Simulation summary

PBEsol (partly with r2SCAN force constants) + T-matrix and Boltzmann transport predicts that a Ti interstitial defect (Ti_i) in GaAs (RTA at 300 K, q = +1, S = 3/2, n_def = 1×10²⁰ cm⁻³, without phonon–carrier scattering) (remark: the same calculation in r2SCAN missed its lab check on dopants that give free carriers; the defect's scattering is probably a little low; leaves out scattering by the defect's spin or reorientation) has a vibrational frequency below which modes carry 50% of the phonon heat flux of 1.3 THz and a phonon mean free path ℓ at which the normalised accumulated κ is 50% of 310 nm.
r²SCAN predicts that (0001) cleavage of Re (space group P63/mmc) (split where the atomic layer spacing is 2.23 Å) (remark: in r2SCAN the structure is unstable, or nearly so, even before it's strained) has a rigid decohesion energy at an opening of 1.05 Å of 3.704 J/m^2, a rigid decohesion energy at an opening of 1.4 Å of 4.625 J/m^2, a rigid decohesion energy at an opening of 1.9 Å of 5.412 J/m^2, a rigid decohesion energy at an opening of 2.6 Å of 5.903 J/m^2, a rigid decohesion energy at an opening of 3.6 Å of 6.100 J/m^2 and a decohesion energy for complete rigid separation of 6.156 J/m^2.
HSE06 on r2SCAN geometries predicts that an O atom (bonded to 1 In and 2 Ga at 1.84 to 2.39 Å) in amorphous In-Ga-Zn oxide (In:Ga:Zn = 1:2:1) (defect-free, quenched sample 6) (remark: such values missed their lab check; a learned potential made the glass) has an electric quadrupole coupling constant C_Q of the O-17 nucleus of 5.59 MHz.
LAK on r2SCAN geometries gives a Ga atom (bonded to 4 O; 3.98 Å from the defect) at interstitial H (charge -1; as H on metal; nearest metals Zn at 1.6 Å, In at 1.9 Å, In at 3.0 Å, In at 3.4 Å and In at 3.5 Å) in amorphous In-Ga-Zn oxide (In:Ga:Zn = 3:1:1) (remark: such values missed their lab check; a learned potential made the glass; usually not the lowest form at this charge) a ⁷¹Ga quadrupolar coupling constant C_Q of 10.0 MHz.
ωB97M-V/C-PCM//B3LYP-D4 predicts that the oxidation of the Si-Si bond in the silicon cluster model Si(OH)3-SiH(SiH3)2 by H2O2 in aqueous solution (3 extra explicit H2O, [etchant] = 1 M, multistep oxidation pathway) (remark: this method missed its lab check) has a Gibbs free energy barrier at 25 °C (largest rise from the reactants or any preceding minimum) of 101.1 kJ mol⁻¹ and a log10(k_Eyring/s⁻¹) per bond at 25 °C with 1 mol/L etchant of -4.9.
LAK on r2SCAN geometries gives an O atom (neighbours Ga at 1.83 Å (which has 4 O), In at 2.06 Å (6 O), In at 2.13 Å (4 O); 3.26 Å from the defect) at an O vacancy with one H 2.7 Å away (charge 0; as H on metal; the missing O was bonded to 1 In, 1 Ga and 2 Zn; the metals nearest to the vacant site are Ga at 1.7 Å, In at 2.0 Å, Zn at 2.8 Å, Zn at 3.0 Å and Zn at 3.0 Å) in amorphous In-Ga-Zn oxide (In:Ga:Zn = 3:1:2) (remark: a learned potential made the glass; it may ionize in a larger cell; this form is never the stable one in HSE06) a s-projected atomic spin population (PAW sphere) of 0.005 electrons and a p-electron spin moment of the atom within its PAW sphere of 0.041 electrons.
DD-PBE0 + transition-state theory with r2SCAN prefactors predicts that V_O in amorphous Ga-Zn-O (Ga:Zn = 1:1 at. ratio) (site-averaged) (remark: a learned potential made the glass; not checked against measurements) has a log₁₀ Γv (Γv in s⁻¹), minimum-barrier vacancy hop, charge +2, T = 100 °C of 1.9.
r²SCAN predicts that Ti-site Au (AuTi) in rutile (TiO2) (total spin moment of 0 μB in the +1 charge state and 1 μB in the 0 charge state) (remark: one charge is never the lowest (negative U); depends on the cell's size; the host also self-traps holes; a lower state was found; such barriers missed their lab check, and real ones can be far lower) has an Eb,p (classical, CC diagram, q = 0 before capture) of 0.03 eV and a Marcus barrier for hole capture in charge state 0 of 0.03 eV.